First-principles data

At the r²SCAN+rVV10 level, a 7-layer stack of BN in Ab Bc Ca Ab Bc Ca Ab stacking (site letters run upward through the stack, cations lowercase and anions uppercase) (remark: not checked against measurements) shows an average electrostatic potential at the atoms of layer 2 relative to those of layer 1 (layers numbered from the bottom) of 143.4 mV, an interlayer charge transfer (electrons moving from layer 1 up to layer 2) of -3.27 ×10¹² cm⁻², an average electrostatic potential at the atoms of layer 3 relative to those of layer 2 (layers numbered from the bottom) of 126.8 mV, an interlayer charge transfer (electrons moving from layer 2 up to layer 3) of -3.22 ×10¹² cm⁻², an average electrostatic potential at the atoms of layer 4 relative to those of layer 3 (layers numbered from the bottom) of 125.7 mV and an interlayer charge transfer (electrons moving from layer 3 up to layer 4) of -3.24 ×10¹² cm⁻².
At the a collision-limit estimate on ωB97M-V//PBE0-D3(BJ) level, the gas-phase reaction InMe(NMe2)2 → In(NMe2)2 + Me (remark: not checked against measurements) shows an upper limit of log10 k∞ (k∞ in s⁻¹) at 200 °C of -12.1, an upper limit of log10 k∞ (k∞ in s⁻¹) at 300 °C of -6.9 and an upper limit of log10 k∞ (k∞ in s⁻¹) at 400 °C of -3.2.
According to transition-state theory on optB88-vdW//r²SCAN+rVV10, the reaction SiMe3(NMe2) → SiMe3* + NMe2* (SiMe3(NMe2) = (dimethylamino)trimethylsilane) on clean NiSi(010) (Pnma setting, b the shortest axis) (lateral cell area 1.13 nm², under 10 Pa of gas) (remark: r2SCAN+rVV10 missed its lab check on sticking probabilities; the product can fall back, so it assumes a further step that takes 1 s; the slab has a lower form) has a log₁₀ of the net reaction rate per surface site (s⁻¹) at 150 °C, side reactions ignored of -2.0, a log₁₀ of the net reaction rate per surface site (s⁻¹) at 250 °C, side reactions ignored of -4.3, a log₁₀ of the net reaction rate per surface site (s⁻¹) at 350 °C, side reactions ignored of -6.0 and a log₁₀ of the net reaction rate per surface site (s⁻¹) at 450 °C, side reactions ignored of -7.3.
At the r²SCAN with semicore states level, an O atom (bonded to 2 In, 1 Ga and 1 Zn at 1.95 to 2.34 Å) in amorphous In-Ga-Zn oxide (In:Ga:Zn = 5:1:3) (defect-free, quenched sample 4) (remark: such values missed their lab check; a learned potential made the glass) shows a C_Q (e²qQ/h) of ¹⁷O of -2.00 MHz.
At the r²SCAN+rVV10 level, H2 adsorbed on a full inhibitor layer of bis(dimethylamino)dimethylsilane (bound by SiMe2(NMe2)2 + H* → SiC4H12N* + C2H7N; 2.0 per nm²) on non-crystalline TiO₂ with 4.1 surface OH groups per square nanometer (simulation cell cross-section 1.46 nm²) (remark: one patch of a glass that a learned potential made) shows a d_min(H_molecule–Ti_surface) of 3.09 Å and a q_Bader of the adsorbed molecule of 0.00 e.
At the ωB97X-D3(BJ) level, the gas-phase ligand-exchange reaction TiF₄ + Al(CH₃)₂Cl → TiClF₃ + Al(CH₃)₂F shows an internuclear separation of the reacting Ti–F bond in the first reactant of 1.74 Å, a MBO(Ti–F) for the reacting bond in the first reactant of 0.98, a Hirshfeld stockholder charge of the first reactant's titanium atom of 0.84 e, an Al–Cl bond length (reacting bond, second reactant) of 2.11 Å, a MBO of the reacting Al–Cl bond in reactant 2 of 1.14 and a q_Hirshfeld(Al) in reactant 2 of 0.58 e.
At the ωB97M(2) with measured sublimation enthalpies and rev-vdW-DF2's formation energy of the solid level, the reaction 3 NiCp(NO)(g) + AlCl3(g) + 21/2 H2(g) → Ni3Al(s) + 3 CpH(g) + 3 HCl(g) + 3 NH3(g) + 3 H2O(g) (remark: the same calculation in ωB97M-V missed its lab check) shows a ΔHr at 298 K of -6.64 eV.
According to PBEsol ΔSCF on r²SCAN+rVV10 geometries, a Hf atom (in C9H24HfN3; bonded to 3 N, and to 2 Ge of the surface) of the adsorbed product of the step Hf(NEtMe)4 → Hf(NEtMe)3* + NEtMe* on clean Ge(100)-p(2×2) with buckled dimers (at a coverage of 0.78/nm²) (remark: its lab check passed, but had no case like this; its calibration, in a metal, may not carry over; the product may have lower forms; less sure, as electrons probably drifted into a level that the hole pulls down; less sure for a transition metal in a compound) has a Hf 4f7/2 binding energy (referenced to the vacuum level of the adsorbate-free surface, calibrated to one measured line) of 20.35 eV.